Calculated properties

[r²SCAN+SOC] iridium germanide (IrGe₄) [No. 152], Lu replacing Ir, substituted fraction x = 1/6 (remark: doubtful: it includes the strain energy of another functional's geometry): substitution energy = 2.02 eV